Computed values

Crystal & Symmetry & System & Theory & Remark & Result \\
\hline
wurtzite zinc(II) oxide & - & Mg substituting for Zn & DFT-r2SCAN & - & Bader charge of the Mg atom (defect charge 0) 1.74 e \\
GaN (10-10) (clean surface, in-plane strain +3.0%) & - & neutral Mg atom on Ga's site, 1.40 nm² surface cell & r²SCAN+rVV10 & a carrier lies partly on the slab's underside; its electronic state is in doubt & Bader charge of the Mg atom (in the sixth atomic layer) 1.70 e \\
3R-molybdenum(IV) sulfide & - & Mg substituting for Mo & r²SCAN+rVV10 & - & Bader charge of the Mg atom (defect charge 0) 1.69 e; Bader charge of the Mg atom (defect charge -1) 1.69 e; Bader charge of the Mg atom (defect charge -2) 1.69 e \\
cubic diamond (carbon) & - & substitutional Mg & DFT-r2SCAN & this charge state isn't settled & Bader charge of the Mg atom (defect charge +1) 1.60 e \\
MgCl2(10-14) & - & top Mg atom (originally bonded to 5 Cl) carrying 1 en (en = ethylenediamine), 1.56 nm² surface cell & r²SCAN+rVV10 & - & Bader charge of the Mg atom 1.74 e; total Bader charge of the ligands 0.03 e; outward displacement of the Mg atom 0.21 Å; length of the Mg atom's shortest bond to the surface 2.40 Å; number of the Mg atom's remaining bonds to the surface 5 \\
wurtzite CdSe & P63mc & Mg on Cd's site & r²SCAN+rVV10 & - & Bader charge of the Mg atom (defect charge 0) 1.65 e \\
silicon-I & - & substitutional Mg & DFT-r2SCAN & this charge state isn't settled; may be far off, from a poor partition & Bader charge of the Mg atom (defect charge +1) 1.48 e; Bader charge of the Mg atom (defect charge -1) 1.51 e; Bader charge of the Mg atom (defect charge -2) 1.53 e \\
clean MgO(100) slab & - & top Mg atom (originally bonded to 5 O) carrying 2 acac (the surface has 2 H on its O atoms), 1.41 nm² surface cell & r²SCAN+rVV10 & a state may be metastable; crowded by its periodic images & Bader charge of the Mg atom 1.76 e; total Bader charge of the ligands -1.83 e; outward displacement of the Mg atom 1.11 Å; length of the Mg atom's shortest bond to the surface 2.02 Å; number of the Mg atom's remaining bonds to the surface 2 \\
zinc-blende cadmium(II) sulfide & F-43m & Mg substituting for Cd & DFT-r2SCAN & - & Bader charge of the Mg atom (defect charge 0) 1.68 e \\
arsenic(III) selenide & C2/m & Mg interstitial & r²SCAN+rVV10 & - & Bader charge of the Mg atom (defect charge +2) 1.66 e; Bader charge of the Mg atom (defect charge 0) 1.63 e \\
Ge1 Si3 & P-4m2 & Mg substituting for Ge, atomically ordered alloy & DFT-r2SCAN & this charge state isn't settled; may be far off, from a poor partition & Bader charge of the Mg atom (defect charge 0) 1.49 e \\
alpha-aluminum trifluoride & - & Mg interstitial & DFT-r2SCAN & - & Bader charge of the Mg atom (defect charge +2) 1.81 e \\
cubic strontium titanium oxide & Pm-3m & Mg substituting for Sr & DFT-r2SCAN & - & Bader charge of the Mg atom (defect charge +2) 1.78 e; Bader charge of the Mg atom (defect charge 0) 1.77 e \\
baddeleyite (zirconium oxide) & - & Mg interstitial & DFT-r2SCAN & - & Bader charge of the Mg atom (defect charge +2) 1.72 e \\
CaF2 & Fm-3m & interstitial Mg & DFT-r2SCAN & - & Bader charge of the Mg atom (defect charge +2) 1.79 e \\
Al2 As1 Sb1 & P-4m2 & Mg interstitial, atomically ordered alloy & r²SCAN+rVV10 & - & Bader charge of the Mg atom (defect charge +2) 1.64 e; Bader charge of the Mg atom (defect charge +1) 1.59 e \\